First-principles data

Compound & Space group & System & Functional & Bader charge of V (at the transition state) [e] & Magnetic moment of V (at the transition state) [μB] & Relaxation volume (at the transition state) [Å³] & Shortest V-Al distance (at the transition state) [Å] & Shortest V-Rh distance (at the transition state) [Å] \\
\hline
AlRh & #221 & vanadium diffusing by the vacancy mechanism, on Rh's site, paired with a vacancy of Rh & DFT-r2SCAN & 0.28 & 2.18 & 4.9 & 2.50 & 2.92 \\